DFT results

glassy Si$_{0.57}$Mg$_{0.43}$O$_{x}$N$_{y}$ (N/(N+O) = 0.56); r²SCAN (remark: a learned potential made the glass); static dielectric constant 8.637
glassy La$_{0.48}$Ba$_{0.24}$Al$_{0.17}$Ti$_{0.11}$O$_{1.435}$; r²SCAN (remark: a learned potential made the glass); static dielectric constant 19.383
amorphous Ge17Sb13As9Se61; r²SCAN (remark: a learned potential made the glass); static dielectric constant 11.477
glassy As$_{30}$Ge$_{26}$Te$_{44}$; r²SCAN (remark: a learned potential made the glass); static dielectric constant 22.659
glassy Ta$_{0.83}$Hf$_{0.11}$Ti$_{0.06}$O$_{2.415}$; r²SCAN (remark: a learned potential made the glass); static dielectric constant 18.001
amorphous Zn57Mg17Ga16In10 oxide; r²SCAN (remark: a learned potential made the glass); static dielectric constant 12.285
glassy Ta$_{0.67}$Si$_{0.17}$Ti$_{0.16}$O$_{2.335}$; r²SCAN (remark: a learned potential made the glass); static dielectric constant 16.817
glassy Al$_{0.66}$Hf$_{0.28}$Si$_{0.06}$O$_{x}$N$_{y}$ (N/(N+O) = 0.18); r²SCAN (remark: a learned potential made the glass); static dielectric constant 11.890